DFT results

formula	symmetry	case	method	remark	result
SiTi	No. 62	Pd_{Ti}, rich limits from the elemental reference phases or the onset of spontaneous vacancy formation, neglecting secondary compound phases	PBEsol on r²SCAN geometries	not checked against measurements	dissolution energy of Pd from bulk Pd (Ti-rich) 1.83 eV; dissolution energy of Pd from bulk Pd (Si-rich) 0.12 eV
Nb4N3	I4/mmm	Fe on N's site, the lowest of the inequivalent sites	optB86b-vdW on r²SCAN geometries	not checked against measurements	solution energy of Fe relative to bulk Fe and N₂ 5.49 eV
B₂Zr	No. 191	Oᵢ, energetically most favorable site, O supplied by H₂O precursor, H₂ given off	r²SCAN+rVV10 on rescaled r²SCAN geometries	not checked against measurements	E_sol (no ZPE) 3.70 eV; energy of solution corrected for zero-point vibrations using r2SCAN frequencies 3.52 eV
NTi₂	No. 136	bound P–vacancy pair, with the vacancy on the N site,, relative to the defect-free crystal, P adjacent to 6 Ti, PH₃ as P source and H₂ as by-product, pure N as reservoir for the removed N	r²SCAN+rVV10 on rescaled r²SCAN geometries	not checked against measurements	E_sol (no ZPE) 3.20 eV; energy of solution corrected for zero-point vibrations using r2SCAN frequencies 3.04 eV
AlSc	No. 221	Li_{Al}	PBEsol on r²SCAN geometries	not checked against measurements	defect formation energy of dissolved Li, chemical potentials fixed by bulk Li and bulk Al 0.57 eV
W interstitial in a-LaAlO₃	-	charge q = +6, E_F − E_VBM = E_g/2, mean of the per-cell minimum-energy sites	HSE06 on r²SCAN geometries	not checked against measurements; a learned potential made the glass	solution energy relative to a free W atom -6.35 eV
NbSi₂	No. 180	Ca_{Si}, rich limits from the elemental reference phases or the onset of spontaneous vacancy formation, neglecting secondary compound phases	optB86b-vdW on r²SCAN geometries	not checked against measurements	dissolution energy of Ca from bulk Ca (Nb-rich) 2.21 eV; dissolution energy of Ca from bulk Ca (Si-rich) 3.01 eV
NNb₂	No. 162	Os_{Nb}	r²SCAN	not checked against measurements	defect formation energy of dissolved Os, chemical potentials fixed by bulk Os and bulk Nb 2.70 eV
CNb	No. 225	Clᵢ, energetically most favorable site, Cl supplied by HCl precursor, H₂ given off	RPBE on rescaled r²SCAN geometries	not checked against measurements; the defect's cell may have distorted, which slightly raises its energy; the small cell strains the interstitial, raising its energy	E_sol (no ZPE) 7.89 eV; energy of solution corrected for zero-point vibrations using r2SCAN frequencies 7.90 eV
one extra Tl atom in 7% F fluorosilicate glass (SiOF)	-	charge q = +3, E_F − E_VBM = E_g/2, mean of the per-cell minimum-energy sites	DD-PBE0 on r²SCAN geometries	not checked against measurements; the glass is a bond-switching model	solution energy relative to a free Tl atom 6.42 eV
CTi	No. 225	Sb_{C}	RPBE on r²SCAN geometries	not checked against measurements	dissolution energy of Sb with bulk Sb and diamond as reference states 6.32 eV
TiSi2	Cmcm	Cd on Si's site, the lowest of the inequivalent sites	optB86b-vdW on r²SCAN geometries	not checked against measurements	defect formation energy of dissolved Cd, chemical potentials fixed by bulk Cd and bulk Si 1.22 eV
MoP	No. 187	Cd_{P}, rich limits from the elemental reference phases or the onset of spontaneous vacancy formation, neglecting secondary compound phases	optB86b-vdW on r²SCAN geometries	not checked against measurements	dissolution energy of Cd from bulk Cd (Mo-rich) 2.45 eV; dissolution energy of Cd from bulk Cd (P-rich) 3.83 eV
amorphous SnO2	-	one triplet O2 molecule, at one cell's lowest site, centred 2.3 Å from the nearest atom of the undisturbed glass, closest contact O to O 2.39 Å	rev-vdW-DF2 on r²SCAN+rVV10 geometries	not checked against measurements; a learned potential made the glass; the search can miss sites where the gas takes an electron or reacts	E_sol (vs. free gas, < 0 if bound) 0.76 eV
Hf	No. 194	one chlorine atom captured by a single vacancy, Cl neighboring 5 Hf, incl. vacancy formation, μ_Cl from Cl₂(g)	r²SCAN+rVV10 on rescaled r²SCAN geometries	not checked against measurements	E_sol (no ZPE) 0.56 eV; energy of solution corrected for zero-point vibrations using r2SCAN frequencies 0.59 eV
CNTi₂	No. 141	Liᵢ, ordered alloy	RPBE on r²SCAN geometries	not checked against measurements	E_sol(Li) vs. bulk Li 3.97 eV
AlMo₃	No. 223	Sb_{Mo}	PBEsol on r²SCAN geometries	not checked against measurements	defect formation energy of dissolved Sb, chemical potentials fixed by bulk Sb and bulk Mo 2.39 eV
CW	No. 187	Hf_{W}, rich limits from the elemental reference phases or the onset of spontaneous vacancy formation, neglecting secondary compound phases	RPBE on r²SCAN geometries	not checked against measurements; may not be converged with the cell's size	dissolution energy of Hf from bulk Hf (W-rich) 0.81 eV; dissolution energy of Hf from bulk Hf (C-rich) 0.40 eV
AlRh	No. 221	Cr_{Rh}	optB86b-vdW on r²SCAN geometries	not checked against measurements	defect formation energy of dissolved Cr, chemical potentials fixed by bulk Cr and bulk Rh 2.33 eV
Al	No. 225	Be_{Al}	optB86b-vdW on r²SCAN geometries	not checked against measurements	E_sol(Be) vs. bulk Be 0.64 eV
Rh interstitial in a-Zn₂SiO₄	-	in the 0 charge state, mean over the most stable site of each cell	HSE06 on r²SCAN geometries	not checked against measurements; a learned potential made the glass; the glass settled further in some cells	solution energy relative to a free Rh atom -2.07 eV
Ni₂Si	No. 62	bound Br–vacancy pair, with the vacancy on the Si site,, relative to the defect-free crystal, Br adjacent to 10 Ni, HBr as Br source and H₂ as by-product, pure Si as reservoir for the removed Si	RPBE on rescaled r²SCAN geometries	not checked against measurements	E_sol (no ZPE) 4.86 eV; energy of solution corrected for zero-point vibrations using r2SCAN frequencies 4.86 eV
CZr	No. 225	Zn_{C}, rich limits from the elemental reference phases or the onset of spontaneous vacancy formation, neglecting secondary compound phases	RPBE on r²SCAN geometries	not checked against measurements	dissolution energy of Zn from bulk Zn (Zr-rich) 2.19 eV; dissolution energy of Zn from bulk Zn (C-rich) 3.06 eV
Co_i in Si-rich a-SiN:H with 13 at.% H	-	charge q = +3, E_F − E_VBM = E_g/2, mean of the per-cell minimum-energy sites	PBEsol on r²SCAN geometries	not checked against measurements; the glass is a bond-switching model; charge or spin leaves the guest in some cells; an electronic state is unsure; this method may prefer other sites	E_sol vs. bulk Co 4.80 eV; solution energy relative to a free Co atom -1.02 eV
N₃Ta₄	No. 139	Os_{Ta}, vacancy-ordered rock-salt structure, lowest-energy inequivalent site	RPBE on r²SCAN geometries	not checked against measurements	defect formation energy of dissolved Os, chemical potentials fixed by bulk Os and bulk Ta 2.98 eV
Mn interstitial in a-HfO₂	-	charge q = +3, E_F − E_VBM = E_g/2, mean of the per-cell minimum-energy sites	HSE06 on r²SCAN geometries	not checked against measurements; a learned potential made the glass; the glass settled further in some cells	solution energy relative to a free Mn atom -3.09 eV
P interstitial in a-W₆₄B₂₀N₁₆	-	optimized from starting points in the largest free-volume pockets, avg. over sites	RPBE on r²SCAN geometries	not checked against measurements; a learned potential made the glass	E_sol vs. bulk P 0.01 eV
RuTi	No. 221	Sc_{Ru}, rich limits from the elemental reference phases or the onset of spontaneous vacancy formation, neglecting secondary compound phases	RPBE on r²SCAN geometries	not checked against measurements; may not be converged with the cell's size	dissolution energy of Sc from bulk Sc (Ru-rich) 2.54 eV; dissolution energy of Sc from bulk Sc (Ti-rich) 1.06 eV
Mo3Si	Pm-3n	Bi on Mo's site, rich limits set by the pure elements or spontaneous vacancies, ignoring other compounds	PBEsol on r²SCAN geometries	not checked against measurements	dissolution energy of Bi from bulk Bi (Mo-rich) 4.97 eV; dissolution energy of Bi from bulk Bi (Si-rich) 4.47 eV
Y₂Si₂O₇ glass	-	one Ne atom, most stable site in a single supercell, center 2.56 Å from the nearest unperturbed host atom, shortest guest–host distance d(Ne–O) = 2.64 Å	rev-vdW-DF2 on r²SCAN+rVV10 geometries	not checked against measurements; a learned potential made the glass	E_sol (vs. free gas, < 0 if bound) 0.11 eV
Ga interstitial in a-Ti₃₅Al₁₅N₅₀	-	optimized from starting points in the largest free-volume pockets, avg. over sites	RPBE on r²SCAN geometries	not checked against measurements; a learned potential made the glass	E_sol vs. bulk Ga 1.64 eV
Al₃Ni₂	No. 164	Ru_{Al}, lowest-energy inequivalent site	RPBE on r²SCAN geometries	not checked against measurements	defect formation energy of dissolved Ru, chemical potentials fixed by bulk Ru and bulk Al 1.89 eV